Computed values

## beta-Si3N4 in P63/m, #176, Zn_Si center, in its lowest form at each charge
DD-r2SCAN results
remark: not checked against measurements
ΔV_rel (q = -1, EF = EV): 8.9 Å3
V_rel (q = -1, EF = CBM): 6.7 Å3

## CaF2-type CoSi2, Mo_Co center
RPBE results
remark: not checked against measurements
relaxation volume: 10.2 Å3
minimum dE_f/dε over defect orientations for biaxial tensile strain in the (001) plane: -254 meV/%
maximum dE_f/dε over defect orientations for biaxial tensile strain in the (001) plane: 5 meV/%
strain sensitivity of the defect formation energy under [100] uniaxial tensile stress, signed minimum over orientations: -78 meV/%
dE_f/dε for uniaxial stress ∥ [100] (ε > 0 in tension, max. over orientations): 81 meV/%

## A-La2O3, Y_La center, in its lowest form at each charge
HSEsol results
remark: not checked against measurements
ΔV_rel (q = -1, EF = EV): -4.4 Å3
V_rel (q = -1, EF = CBM): -4.5 Å3

## zinc-blende GaAs, Si_As center, in its lowest form at each charge
HSE results
ΔV_rel (q = -1, EF = EV): -0.7 Å3
V_rel (q = -1, EF = CBM): -19.5 Å3
∂E^f/∂ε_biax, (001) plane, tensile ε > 0, q = -1, EF = VBM: 4 meV/%
strain derivative of the defect formation energy under uniaxial tension along [110], charge state -1, Fermi level at the VBM: 2 meV/%

## θ-Al2O3 in C2/m, F on O's site next to a vacancy of O, in its lowest form at each charge
DD-r2SCAN results
remark: not checked against measurements
relaxation volume in charge state 0: 1.0 Å3

## hafnon (HfSiO4), Va_O–B_Si, in its lowest form at each charge
HSEsol results
remark: not checked against measurements
ΔV_rel (q = +2, EF = EV): -1.7 Å3
V_rel (q = +2, EF = CBM): 5.5 Å3

## wurtzite GaN in P63mc, Ca on Ga's site, in its lowest form at each charge
r²SCAN results
remark: not checked against measurements
ΔV_rel (q = -1, EF = EV): 11.0 Å3
V_rel (q = -1, EF = CBM): 5.3 Å3
∂E^f/∂ε_biax, (001) plane, tensile ε > 0, q = -1, EF = VBM: -213 meV/%
strain derivative of the defect formation energy under uniaxial tension along [100], charge state -1, Fermi level at the VBM: -72 meV/%

## C54 TiSi2, Va_Ti–In_Ti, in the lowest form on its migration path
GGA-PBEsol results
remark: a rival form or path lies close; not checked against measurements
relaxation volume: 6.5 Å3

## CuAu-I ordered In0.5Ga0.5As, Va_As–N_As, an ordered alloy, in the lowest form on its migration path
HSE results
remark: a rival form or path lies close; not checked against measurements
ΔV_rel (q = +1, EF = EV): -38.6 Å3
V_rel (q = +1, EF = CBM): -22.0 Å3

## platinum silicide PtSi in Pnma, #62, F_i center
GGA-PBEsol results
remark: the crystal distorts easily, so it may depend on the cell; a host atom left its site as it relaxed
point-defect relaxation volume from a 192-site supercell calculation: 14.1 Å3
d_min(defect–Si): 1.62 angstrom
net atomic charge of the F defect atom from Bader analysis: -0.90 e

## indium gallium zinc oxide InGaZnO4 in P2/m, #10, Ga_In center, with its cations ordered, in its lowest form at each charge
HSE results
remark: not checked against measurements
relaxation volume in charge state 0: -6.8 Å3
dE_f/dε for biaxial strain in the (001) plane, tension positive, q = 0: 163 meV/%
∂E_form/∂ε for [100] uniaxial loading with free lateral relaxation, tensile strain positive, charge 0: 51 meV/%

## Al3Ti intermetallic in I4/mmm, #139, Co_Al center, the 2b Al site, D022 structure
r²SCAN results
point-defect relaxation volume from a 256-site supercell calculation: -3.2 Å3
d_min(defect–Ti): 2.71 angstrom
net atomic charge of the Co defect atom from Bader analysis: -0.80 e
on-site magnetic moment of the Co point defect, component along the net moment of the supercell: 2.01 μB

## wurtzite BeO in P63mc, F on O's site next to interstitial H, in its lowest form at each charge
r²SCAN results
remark: not checked against measurements
relaxation volume in charge state 0: 7.9 Å3
dE_f/dε for biaxial strain in the (001) plane, tension positive, q = 0: -168 meV/%
strain derivative of the defect formation energy for uniaxial stress along [100] (tensile strain positive), charge state 0, minimum over defect orientations: -85 meV/%
strain sensitivity of the defect formation energy under [100] uniaxial tensile stress, signed maximum over orientations (q = 0): -19 meV/%

## monoclinic ZrO2 in P21/c, Mg on Zr's site next to a vacancy of O, in its lowest form at each charge
r²SCAN results
remark: not checked against measurements
ΔV_rel (q = -1, EF = EV): -0.1 Å3
V_rel (q = -1, EF = CBM): -0.2 Å3

## Mo5Si3 in I4/mcm, C on Si's site, the 8h Si site
r²SCAN results
point-defect relaxation volume from a 192-site supercell calculation: -6.1 Å3
d_min(defect–Mo): 2.29 angstrom
C defect-atom offset from the site center, Δr: 0.52 angstrom
net atomic charge of the C defect atom from Bader analysis: -1.33 e

## alpha-Ti in P63/mmc, Hf on Ti's site
RPBE results
remark: the same calculation in PBEsol missed its lab check
relaxation volume: 5.5 Å3
slope of the defect formation energy versus biaxial strain in the (001) plane (tensile positive): -48 meV/%
formation energy change per unit tensile strain under [100] uniaxial stress: -15 meV/%

## 4H-SiC, Va_Si–Se_Si, in the lowest form on its migration path
DD-r2SCAN results
remark: a rival form or path lies close; not checked against measurements
ΔV_rel (q = +1, EF = EV): -5.4 Å3
V_rel (q = +1, EF = CBM): -4.9 Å3

## tetragonal GeO2, Va_Ge–F_O, in its lowest form at each charge
HSEsol results
remark: not checked against measurements
ΔV_rel (q = -2, EF = EV): 5.8 Å3
V_rel (q = -2, EF = CBM): -10.8 Å3

## Ge in Fd-3m, #227, Hf substituting for Ge at the (111) coherent twin boundary, charge 0
r2SCAN (VASP) results
V_rel (far from the fault): 14.2 Å3

## rock-salt MgO, Sc_Mg center, in its lowest form at each charge
HSE results
remark: not checked against measurements
ΔV_rel (q = +1, EF = EV): 4.4 Å3
V_rel (q = +1, EF = CBM): 14.8 Å3
∂E^f/∂ε_biax, (001) plane, tensile ε > 0, q = +1, EF = VBM: -63 meV/%
strain derivative of the defect formation energy under uniaxial tension along [110], charge state +1, Fermi level at the VBM: -30 meV/%

## cubic GaP, Va_P–Si_Ga, in its lowest form at each charge
HSE results
remark: not checked against measurements
relaxation volume in charge state 0: -14.9 Å3
(dE_f/dε_∥)_min over orientations, (001) biaxial strain, tension positive, q = 0: 42 meV/%
largest (most positive or least negative) strain derivative of the formation energy among defect orientations, (001) biaxial tension, q = 0: 195 meV/%
strain derivative of the defect formation energy for uniaxial stress along [110] (tensile strain positive), charge state 0, minimum over defect orientations: -14 meV/%
strain sensitivity of the defect formation energy under [110] uniaxial tensile stress, signed maximum over orientations (q = 0): 172 meV/%

## bixbyite In2O3, Br_O center, in its lowest form at each charge
r²SCAN results
remark: not checked against measurements
ΔV_rel (q = +3, EF = EV): 21.0 Å3
V_rel (q = +3, EF = CBM): 37.2 Å3
(dE_f/dε_∥)_min over orientations, (001) biaxial strain, tension positive, q = +3, EF = E_VBM: -279 meV/%
maximum dE_f/dε over defect orientations for biaxial tensile strain in the (001) plane, q = +3, EF at the VBM: -134 meV/%
strain derivative of the defect formation energy for uniaxial stress along [110] (tensile strain positive), charge state +3, EF at the VBM, minimum over defect orientations: -96 meV/%
upper limit over orientations of the formation energy vs. tensile strain slope, uniaxial stress along [110], charge +3, Fermi energy at the valence band edge: -21 meV/%

## diamond cubic Si in Fd-3m, Ge on Si's site next to a vacancy of Si, in its lowest form at each charge
DD-r2SCAN results
remark: the spin is unsure
ΔV_rel (q = -1, EF = EV): -17.3 Å3
V_rel (q = -1, EF = CBM): -14.6 Å3
(dE_f/dε_∥)_min over orientations, (001) biaxial strain, tension positive, q = -1, EF = E_VBM: 55 meV/%
maximum dE_f/dε over defect orientations for biaxial tensile strain in the (001) plane, q = -1, EF at the VBM: 296 meV/%
strain derivative of the defect formation energy for uniaxial stress along [110] (tensile strain positive), charge state -1, EF at the VBM, minimum over defect orientations: 19 meV/%
upper limit over orientations of the formation energy vs. tensile strain slope, uniaxial stress along [110], charge -1, Fermi energy at the valence band edge: 214 meV/%

## baddeleyite-type HfO2, Cu_i center, in its lowest form at each charge
DD-r2SCAN results
remark: not checked against measurements
ΔV_rel (q = +1, EF = EV): 5.5 Å3
V_rel (q = +1, EF = CBM): 6.8 Å3
∂E^f/∂ε_biax, (001) plane, tensile ε > 0, q = +1, EF = VBM: -100 meV/%
strain derivative of the defect formation energy under uniaxial tension along [100], charge state +1, Fermi level at the VBM: -8 meV/%